First-principles data

| crystal | symmetry | case | functional | remark | result | experiment |
|---|---|---|---|---|---|---|
| Cs2NbO3F | I4mm | fixed Rb2NbO3F cell | DFT-HSE06 | - | computed direct band gap 3.889 eV | - |
| TlPbFCl2 | P21/m | - | rVV10 | - | computed VBM–CBM gap 2.92 eV | - |
| Sc2PtAg | P4/mmm | - | HSEsol+SOC | - | ⟨vF⟩ 7.016 10⁵ m/s | - |
| B3 BeSe | - | biaxial ε∥ = +1.6%, (110) plane | DD-RSH-CAM | - | computed VBM–CBM gap 3.86 eV | unstrained BeSe (F-43m): band gap 4.2 eV |
| PbRhCl6 | R-3m | - | MS0 | - | volume per atom 32.5 A^3/atom | - |
| InAl2B2N5 | Imm2 | - | DFT-HSE06 | without LO-TO splitting | top zone-centre optical mode 969 cm-1 | - |
| KBiO2 | C2/c | ε_biax = +3% in the (010) plane, all other strains zero | DFT-r2SCAN | - | nearest-neighbor distance averaged over all atoms 2.266 Å; shortest Bi–X distance (X in the first shell) 2.088 Å; first-shell Bi bond distance (max.) 2.383 Å | - |
| In3AlSb3As | Pmm2 | - | DFT-HSE06 | - | lowest ω_opt(Γ) (< 0 if imaginary) 39.10 cm-1 | - |